Computed values

crystal & symmetry & case & functional & volume [Å^3/atom] \\
\hline
ordered SrZr$_{0.5}$Ti$_{0.5}$O$_3$ & #225 & - & r2SCAN+rVV10 & 13 \\
In2NP & P3m1 & +0.8% biaxial strain in the (10-10) plane & PET-OMat-S (machine-learned potential) & 21 \\
Co$_2$NiAl$_6$ & #164 & - & DFT-PBE & 15 \\
HfSSe & P3m1 & - & DFT (LDA) & 22 \\